{"compound": "orthorhombic ordered Mo₂.₅W₀.₅Al₄", "space_group": "Amm2", "method": "r²SCAN", "remark": "doubtful: the cell and its end members may not have kept one structure", "mixing energy relative to W₃Al₄ and Mo₃Al₄ in the I4/mmm structure [meV per atom]": -2.619}